DFT results

monoclinic Hf$_2$Ti$_2$GeSi$_7$ in C2, As-on-Ge substitution, 1 in every 4 substituted
functional: vdW-DF3-opt2
remark: doubtful: it includes the strain energy of another functional's geometry
substitution energy E$_{sub}$: -0.37 eV

Ruddlesden-Popper Sr$_2$TiO$_4$, W-on-Ti substitution, 1 in every 9 substituted
functional: GAM
remark: doubtful: it includes the strain energy of another functional's geometry
substitution energy E$_{sub}$: 3.89 eV

monoclinic Sr$_3$Pt$_4$Ge$_2$ in C2/m, K-on-Sr substitution (12-fold site), 1 in every 9 substituted
functional: DFT-HSE06
substitution energy E$_{sub}$: 1.89 eV

BeHgZn2S4 in R3m, substitutional Cd impurity at the Zn site (site 2 of 2), 1 in 8
functional: DFT-r2SCAN
substitution energy E$_{sub}$: 0.58 eV